RhRbCsCl₄Br₂ (I4̄m2, tetragonal) by DFT (PBEsol) -> DOS near EF (about ±0.2 eV) 0.877 states/eV per atom, near-EF spin polarization -63.78 %, GH 6.03 GPa, aggregate Young's modulus Y (VRH) 15.69 GPa, elastic stiffness coefficient c11 23.20 GPa, elastic stiffness coefficient c12 7.40 GPa
Hg2SnGeSb3P (P1), on the lattice of Hg2SnGeAs3P by DFT (PBEsol) -> DOS near EF (about ±0.2 eV) 0.078 states/eV per atom